With PBEsol, we obtain for monoclinic Cu2Nb4O11 in C2/m a Cu-site bond distance averaged over the first neighbor shell of 1.943 angstrom.

With PBE, we obtain for monoclinic Cu2H in C2/m a Cu-site bond distance averaged over the first neighbor shell of 1.908 angstrom.